Calculated properties

## amorphous silicon-tellurium (21 at.% Si and 79 at.% Te)
r2SCAN+rVV10 results
remark: a learned potential made the glass; this method failed its lab check; its conductivities tend to be low
κ_AF(100 K): 0.107 W m⁻¹ K⁻¹
κ_AF(150 K): 0.111 W m⁻¹ K⁻¹
κ_AF(200 K): 0.113 W m⁻¹ K⁻¹
κ_AF(250 K): 0.114 W m⁻¹ K⁻¹
κ_AF(400 K): 0.115 W m⁻¹ K⁻¹
κ_AF(500 K): 0.116 W m⁻¹ K⁻¹

## amorphous Si₂₂Al₁₉.₅O₂₉.₃N₂₉.₃
r2SCAN+rVV10 results
remark: a learned potential made the glass; this method failed its lab check; its conductivities tend to be low
κ_AF(600 K): 1.61 W m⁻¹ K⁻¹

## amorphous Zr58Pb37Ba5 oxide
r2SCAN+rVV10 results
remark: a learned potential made the glass; this method failed its lab check; its conductivities tend to be low
κ_AF(600 K): 0.681 W m⁻¹ K⁻¹

## amorphous germanium-antimony-selenium (20 at.% Ge, 27 at.% Sb and 53 at.% Se)
r2SCAN+rVV10 results
remark: a learned potential made the glass; this method failed its lab check; its conductivities tend to be low
κ_AF(100 K): 0.141 W m⁻¹ K⁻¹
κ_AF(150 K): 0.149 W m⁻¹ K⁻¹
κ_AF(200 K): 0.153 W m⁻¹ K⁻¹
κ_AF(250 K): 0.154 W m⁻¹ K⁻¹
κ_AF(400 K): 0.156 W m⁻¹ K⁻¹
κ_AF(500 K): 0.157 W m⁻¹ K⁻¹

## amorphous arsenic-selenium (35 at.% As and 65 at.% Se)
r2SCAN+rVV10 results
remark: a learned potential made the glass; this method failed its lab check; its conductivities tend to be low
κ_AF(600 K): 0.158 W m⁻¹ K⁻¹

## amorphous arsenic-tellurium-selenium-sulfur (19 at.% As, 13 at.% Te, 37 at.% Se and 31 at.% S)
r2SCAN+rVV10 results
remark: a learned potential made the glass; this method failed its lab check; its conductivities tend to be low
κ_AF(100 K): 0.130 W m⁻¹ K⁻¹
κ_AF(150 K): 0.136 W m⁻¹ K⁻¹
κ_AF(200 K): 0.138 W m⁻¹ K⁻¹
κ_AF(250 K): 0.139 W m⁻¹ K⁻¹
κ_AF(400 K): 0.141 W m⁻¹ K⁻¹
κ_AF(500 K): 0.141 W m⁻¹ K⁻¹

## amorphous Si₃₃.₃Al₈.₃O₁₆.₉N₄₁.₄
r2SCAN+rVV10 results
remark: a learned potential made the glass; this method failed its lab check; its conductivities tend to be low
κ_AF(600 K): 1.69 W m⁻¹ K⁻¹

## amorphous Sb28Si20Te30Se22
r2SCAN+rVV10 results
remark: a learned potential made the glass; this method failed its lab check; its conductivities tend to be low
κ_AF(100 K): 0.114 W m⁻¹ K⁻¹
κ_AF(150 K): 0.118 W m⁻¹ K⁻¹
κ_AF(200 K): 0.120 W m⁻¹ K⁻¹
κ_AF(250 K): 0.122 W m⁻¹ K⁻¹
κ_AF(400 K): 0.123 W m⁻¹ K⁻¹
κ_AF(500 K): 0.123 W m⁻¹ K⁻¹

## amorphous indium-germanium-selenium (12 at.% In, 23 at.% Ge and 65 at.% Se)
r2SCAN+rVV10 results
remark: a learned potential made the glass; this method failed its lab check; its conductivities tend to be low
κ_AF(600 K): 0.161 W m⁻¹ K⁻¹

## amorphous Zr₃₁.₃Hf₂O₆₆.₇
r2SCAN+rVV10 results
remark: a learned potential made the glass; this method failed its lab check; its conductivities tend to be low
κ_AF(100 K): 0.496 W m⁻¹ K⁻¹
κ_AF(150 K): 0.714 W m⁻¹ K⁻¹
κ_AF(200 K): 0.869 W m⁻¹ K⁻¹
κ_AF(250 K): 0.976 W m⁻¹ K⁻¹
κ_AF(400 K): 1.14 W m⁻¹ K⁻¹
κ_AF(500 K): 1.19 W m⁻¹ K⁻¹

## amorphous Ta80Hf20 oxide
r2SCAN+rVV10 results
remark: a learned potential made the glass; this method failed its lab check; its conductivities tend to be low
κ_AF(600 K): 0.794 W m⁻¹ K⁻¹

## amorphous Nb₁₉.₄Si₇.₄La₄O₆₉.₂
r2SCAN+rVV10 results
remark: a learned potential made the glass; this method failed its lab check; its conductivities tend to be low
κ_AF(600 K): 0.784 W m⁻¹ K⁻¹